[DFT-LDA] Zn₃CTe in Pmmm: length of lattice vector a = 3.339 Å, b-axis length = 3.815 Å, unit cell dimension c = 6.423 Å, calculated density = 6.815 g/cm3, average nearest-neighbour interatomic distance = 2.150 Å, minimum first-shell distance around Te = 2.696 Å